Within PBEsol ΔSCF on r2SCAN+rVV10 geometries, a surface Hf atom (bonded to 6 O and H; 1.0 Å below the adsorbate-free surface's top heavy atom) beside reacted SiH4 (split into SiH3 (on Hf and O) and H (on Hf)) on bare monoclinic HfO2(001) (coverage 0.95 per nm²) (remark: its lab check passed, but had no case like this; the surface is metastable, as it has a lower form; other products may be lower; less sure for a transition metal in a compound) is found to have a Hf 4f7/2 binding energy shift relative to the substrate peak of -0.20 eV.
Within PBEsol ΔSCF on r2SCAN+rVV10 geometries, a Hf atom (in Cl3Hf; bonded to 3 Cl, and to 2 O of the surface) of the adsorbed product of the step O-H* + HfCl4 → O-HfCl3* + HCl on α-cristobalite SiO2(101) with 4.9 single silanols per nm² (coverage 0.61 per nm²) (remark: not checked against measurements; the product may have lower forms; less sure for a transition metal in a compound) is found to have a XPS chemical shift of Hf 4f7/2 vs. Hf bonded to 4 Cl in HfCl₄(g) of -1.05 eV.